According to r2SCAN+rVV10, Na8As2Se (C2/m) has an average partial charge on sodium by Bader partitioning of 0.78 e, an average partial charge on arsenic by Bader partitioning of -2.28 e and an average partial charge on selenium by Bader partitioning of -1.72 e. According to r²SCAN, MoGaAl4 (P6322) has an unscreened plasma energy of the conduction electrons of 3.73 eV, a smallest eigenvalue of the unscreened plasma frequency tensor of 3.41 eV, a lowest plasmon energy ħω_pl of 17.52 eV, a solar-weighted absorptance of an optically thick sample of 45 %, a visible light transmittance of a 10 nm film of 12 % and a hyperbolic bandwidth of 0.00 eV.